Calculations on the (201) surface of germanium dioxide (GeO2) in P2/m, #10 with r²SCAN yield a specific surface energy of 0.98 J/m2.